Simulation summary

CsAs₄O₆Cl in No. 166 was studied in r²SCAN, where its electronic permittivity by r2SCAN equals 3.13. Tl3ZnBr5 in I4/mcm was studied in r²SCAN, where its electronic permittivity by r2SCAN equals 4.70.